Task: estimate the PBEsol+SOC result for a sheet of ThNI.
Answer: valence band maximum below the vacuum level 5.70 eV

Q: What does DFT (LDA) give for a two-dimensional structure of Ge3TeSeS4 (remark: doubtful)?
A: The valence band maximum below the vacuum level is 5.73 eV.

Q: What does PBEsol+D3(BJ) give for a two-dimensional structure of Sb2SeS2 (in-plane εxx = εyy = +3%)?
A: The valence band maximum below the vacuum level is 5.38 eV.

Task: estimate the LAK result for a two-dimensional structure of GaB3N2P2 (-1% in-plane uniaxial strain perpendicular to the shortest lattice vector) (remark: doubtful).
Answer: valence band maximum below the vacuum level 5.41 eV

Task: estimate the DFT-PBEsol result for a two-dimensional structure of HfSn2S6.
Answer: valence band maximum below the vacuum level 6.57 eV

Task: estimate the DFT-HSE06 result for a sheet of Sn2SeTe.
Answer: valence band maximum below the vacuum level 4.16 eV

Q: What does HISS give for a two-dimensional structure of ordered Hf0.75Ti0.25S2 (in-plane εxx = εyy = -3%)?
A: The valence band maximum below the vacuum level is 6.97 eV.

Q: What does HSE03 give for a two-dimensional structure of ordered GeS0.5Se1.5 (remark: doubtful: this k-mesh is coarse for a metal)?
A: The valence band maximum below the vacuum level is 6.19 eV.

Task: estimate the DFT-PBEsol result for a two-dimensional structure of BiSb3SeTe5 (remark: doubtful).
Answer: valence band maximum below the vacuum level 5.02 eV

Q: What does DFT (LDA) give for a two-dimensional structure of GeSb2Te4 (remark: doubtful)?
A: The valence band maximum below the vacuum level is 5.23 eV.

Q: What does HSEsol give for a two-dimensional structure of C3NH5Br?
A: The valence band maximum below the vacuum level is 7.42 eV.

Task: estimate the DFT (LDA) result for a sheet of ScSb3Se4Te2 (+3% uniaxial strain in its plane, at right angles to a shortest lattice vector) (remark: doubtful).
Answer: valence band maximum below the vacuum level 5.88 eV

Task: estimate the DFT-PBEsol result for a two-dimensional structure of ordered Sb2S1.5Se1.5 (remark: doubtful).
Answer: valence band maximum below the vacuum level 5.46 eV

Q: What does DFT-r2SCAN give for a sheet of CdBr2?
A: The valence band maximum below the vacuum level is 7.63 eV.

Q: What does AM05 give for a sheet of AgP2BiSe6?
A: The valence band maximum below the vacuum level is 5.40 eV.

Task: estimate the DFT (LDA) result for a two-dimensional structure of Ge2Bi2Se5 (in-plane εxx = εyy = +0.5%).
Answer: valence band maximum below the vacuum level 5.64 eV

Task: estimate the DFT-r2SCAN result for a two-dimensional structure of PuI3.
Answer: valence band maximum below the vacuum level 5.64 eV

Task: estimate the DFT-HSE06 result for a two-dimensional structure of GeSc2Se4 (remark: doubtful).
Answer: valence band maximum below the vacuum level 5.29 eV

Task: estimate the revTPSS result for a sheet of InS.
Answer: valence band maximum below the vacuum level 6.50 eV

Task: estimate the DFT-PBEsol result for a two-dimensional structure of SnS (in the unit cell of SnSe).
Answer: valence band maximum below the vacuum level 4.91 eV

Task: estimate the HSE12 result for a two-dimensional structure of ordered PbSe0.5Te0.5.
Answer: valence band maximum below the vacuum level 4.71 eV

Task: estimate the LAK result for a two-dimensional structure of CrOCl (+1% in-plane uniaxial strain perpendicular to the shortest lattice vector).
Answer: valence band maximum below the vacuum level 6.82 eV

Task: estimate the DFT (LDA) result for a two-dimensional structure of SnS2 (in-plane εxx = εyy = +1%).
Answer: valence band maximum below the vacuum level 6.99 eV

Task: estimate the HSEsol result for a two-dimensional structure of ScInSnTe4 (remark: doubtful).
Answer: valence band maximum below the vacuum level 4.99 eV

Task: estimate the PBEsol+U result for a sheet of ZnCl2 (+1.5% biaxial strain in its plane).
Answer: valence band maximum below the vacuum level 7.92 eV

Task: estimate the DFT-HSE06 result for a sheet of ZrSnSSe3 (+2% uniaxial strain in its plane, at right angles to a shortest lattice vector, other dimensions held) (remark: doubtful).
Answer: valence band maximum below the vacuum level 6.52 eV

Q: What does BLYP give for a two-dimensional structure of AlOCl (in the unit cell of VOCl)?
A: The valence band maximum below the vacuum level is 7.87 eV.

Q: What does DFT-HSE06 give for a two-dimensional structure of LaI3?
A: The valence band maximum below the vacuum level is 6.52 eV.

Task: estimate the DFT-r2SCAN result for a two-dimensional structure of CrCoS2Br2.
Answer: valence band maximum below the vacuum level 6.22 eV

Task: estimate the DFT-HSE06 result for a two-dimensional structure of NpSO5 (in-plane εxx = εyy = +2.4%).
Answer: valence band maximum below the vacuum level 8.41 eV

Task: estimate the DFT-PBEsol result for a two-dimensional structure of Mo2WS6 (in-plane εxx = εyy = +4.5%).
Answer: valence band maximum below the vacuum level 5.68 eV

Task: estimate the DFT (LDA) result for a two-dimensional structure of InBr3.
Answer: valence band maximum below the vacuum level 7.43 eV